Simulation summary

| Crystal | Space group | Functional | Result | experiment |
|---|---|---|---|---|
| perovskite FeCaO3 | Pnma | r2SCAN+U | bulk modulus B 172 GPa | - |
| Cs2Ti2O5 (cesium titanium oxide) | C2/m | DFT-r2SCAN | bulk modulus B 59 GPa | - |
| Rb2AuBi intermetallic | P63/mmc | r2SCAN+rVV10 | shear modulus of elasticity 11 GPa; tensile modulus 28 GPa | - |
| SmFeO3 | R3c | DFT-r2SCAN | ρ 7.25 g/cm^3; formation energy ΔEcp relative to the most competing phases 38 meV per atom | SmFeO3 (Pnma): density 7.239 g/cm³ (single crystal, X-ray density, X-ray diffraction) |